Computed values

| Crystal | Space group | Case | Method | Result |
|---|---|---|---|---|
| C12H4I4O2S4 | P-1, #2 | biaxially strained by +0.5% in the (100) plane | optPBE-vdW | strain energy per atom -0.003 meV atom⁻¹; mean in-plane stress (negative in compression) 0.073 GPa |
| ε-tellurium(IV) iodide | - | uniaxial strain ε = +2.25% along [001] | r2SCAN+D3(BJ) | strain energy per atom 0.936 meV atom⁻¹; tension-positive uniaxial stress 0.310 GPa |
| K2NiF4-type Ca2GeO4 | I4/mmm | -1.5% biaxial strain in the (001) plane | rigid-ion Morse (force field) | strain energy per atom 4.484 meV atom⁻¹; mean in-plane stress (negative in compression) -4.228 GPa |
| Al7P2As3Bi2 | R3m, #160 | biaxially strained by -0.8% in the (0001) plane | SevenNet-0 (machine-learned potential) | strain energy per atom 0.887 meV atom⁻¹; mean in-plane stress (negative in compression) -0.729 GPa |
| ZrTi2MoZn2 | Cmmm, #65 | uniaxial strain ε = -1.5% along [001] | MACE-MPA-0 (machine-learned potential) | strain energy per atom 1.434 meV atom⁻¹; tension-positive uniaxial stress -1.814 GPa |
| Ga3In4As4Sb3 | R3m | -1% biaxial strain in the (0001) plane | SOGGA11 | strain energy per atom 2.107 meV atom⁻¹; mean in-plane stress (negative in compression) -1.060 GPa |
| Mg2BeZn2Te5 | I-4m2, #119 | ε = -2.4% along [110], all other strain components zero | PET-OMAD-S (machine-learned potential) | strain energy per atom 3.131 meV atom⁻¹; tension-positive uniaxial stress -1.473 GPa |
| L10 AuCu | P4/mmm | -1.5% biaxial strain in the (100) plane | MACE-MPA-0 (machine-learned potential) | strain energy per atom 1.957 meV atom⁻¹; mean in-plane stress (negative in compression) -1.303 GPa |
| dimagnesium silicide | Pnma, #62 | uniaxial strain ε = -1.6% along [001] | PET-OMat-S (machine-learned potential) | strain energy per atom 1.507 meV atom⁻¹; tension-positive uniaxial stress -1.584 GPa |
| SrAg2S2 | I41/amd | +1.5% uniaxial strain along [100] | SevenNet-0 (machine-learned potential) | strain energy per atom 0.642 meV atom⁻¹; tension-positive uniaxial stress 0.549 GPa |
| Tl2SeCl4Br2 | I4/mmm, #139 | biaxially strained by +1.5% in the (001) plane | PET-OMat-S (machine-learned potential) | strain energy per atom 0.751 meV atom⁻¹; mean in-plane stress (negative in compression) 0.252 GPa |
| Heusler VFe2Al | - | biaxially strained by -1% in the (001) plane | PET-OMat-S (machine-learned potential) | strain energy per atom 3.352 meV atom⁻¹; mean in-plane stress (negative in compression) -4.671 GPa |